Computed values

TASK gives interstitial H near the Al2O3/In0.5Ga0.5As(110) interface (0.1 Å into the amorphous Al2O3 from interface 2, the lower (110) face of In0.5Ga0.5As against Al2O3, bonded to 1 As at charge +1, bonded to 1 As at charge -1) (remark: one site in one model; one charge is only metastable; the same calculation in HSE06 missed its lab check) a thermodynamic charge-state transition energy (+1/0) from the valence band top of In0.5Ga0.5As of 1.44 eV.